Computed values

[scalar-relativistic CCSD(T)] an isolated pair of neutral S and Cl atoms, lowest electronic state found, relative to the separate atoms (remark: not checked against measurements): pair potential V(r) at r = 1.6 Å = 0.160 eV, pair potential V(r) at r = 1.8 Å = -2.302 eV
[RPBE] single Al vacancy on Al3Hf(001) (D0_22 phase, Al termination), outermost atoms shifted to the lowest-energy configuration found without enlarging the as-cut cell (remark: not checked against measurements): ΔEf^eff vs. stoichiometric bulk at 300 °C = 0.24 eV